Within DD-RSH-CAM, Sb on Si's site in ZrSiO4 (space group I41/amd) (remark: this charge state isn't settled) is found to have a distance from the Sb atom to its nearest neighbour, O (charge -4) of 2.08 Å, a displacement of the Sb atom from the lattice site (charge -4) of 0.87 Å, a distance from the Sb atom to its nearest neighbour, O (charge -5) of 2.10 Å and a displacement of the Sb atom from the lattice site (charge -5) of 0.94 Å.